DFT results

1. Li4GeS3O in Cmc21: SevenNet-l3i5 (machine-learned potential) formation energy from the elements -1.22 eV per atom
2. Tm2La5Ni2Cd in P4/mbm: PBE formation energy from the elements -0.21 eV per atom
3. AgMgAuSn in F-43m: PW91 formation energy from the elements -0.21 eV per atom
4. AgNiO4 in Amm2: PBE formation energy from the elements -0.02 eV per atom